r²SCAN+U, scaled to measurement gives ZnSb₂O₄ (zinc antimonite) (space group P4₂/mbc, No. 135) an energy of Mn²⁺'s emission from r2SCAN+U of 1.64 eV.

r²SCAN+U, scaled to measurement predicts that perovskite potassium magnesium fluoride has an energy of Mn²⁺'s emission from r2SCAN+U of 2.03 eV.

r²SCAN+U, scaled to measurement gives CaF2 (space group Fm-3m) an energy of Mn²⁺'s emission from r2SCAN+U of 2.41 eV.

r²SCAN+U, scaled to measurement predicts that olivine-type Mg₂SnS₄ has an energy of Mn²⁺'s emission from r2SCAN+U of 1.69 eV.

r²SCAN+U, scaled to measurement gives KCaAsO₄ (space group R3̄, No. 148) an energy of Mn²⁺'s emission from r2SCAN+U of 1.94 eV.

r²SCAN+U, scaled to measurement gives TlCaBr₃ (thallium calcium bromide) (space group Cmcm, No. 63) an energy of Mn²⁺'s emission from r2SCAN+U of 2.12 eV.

r²SCAN+U, scaled to measurement gives ZnWO₄ (zinc tungstate) (space group P2/c, No. 13) an energy of Mn²⁺'s emission from r2SCAN+U of 1.68 eV.

r²SCAN+U, scaled to measurement predicts that MgIn₂N₂ (space group R3̄m, No. 166) has an energy of Mn²⁺'s emission from r2SCAN+U of 1.88 eV.

r²SCAN+U, scaled to measurement gives Li3Zn2SbO6 (space group C2/m) an energy of Mn²⁺'s emission from r2SCAN+U of 1.53 eV.

r²SCAN+U, scaled to measurement predicts that rock-salt magnesium selenide (space group Fm3̄m, No. 225) has an energy of Mn²⁺'s emission from r2SCAN+U of 1.93 eV.

r²SCAN+U, scaled to measurement gives Ba₂SrTeO₆ (space group C2/m, No. 12) an energy of Mn²⁺'s emission from r2SCAN+U of 2.40 eV.

r²SCAN+U, scaled to measurement predicts that AgMgCl₃ (space group R3̄, No. 148) has an energy of Mn²⁺'s emission from r2SCAN+U of 1.94 eV.

r²SCAN+U, scaled to measurement gives perovskite sodium magnesium fluoride (space group Pnma, No. 62) an energy of Mn²⁺'s emission from r2SCAN+U of 2.01 eV.

r²SCAN+U, scaled to measurement predicts that Mg₂ZnSe₂S (space group Cmc2₁, No. 36) has an energy of Mn²⁺'s emission from r2SCAN+U of 2.29 eV.

r²SCAN+U, scaled to measurement predicts that CdBeS₂ (space group Pna2₁, No. 33) has an energy of Mn²⁺'s emission from r2SCAN+U of 2.22 eV.

r²SCAN+U, scaled to measurement gives CaCu2O2 (space group I41/amd) an energy of Mn²⁺'s emission from r2SCAN+U of 1.69 eV.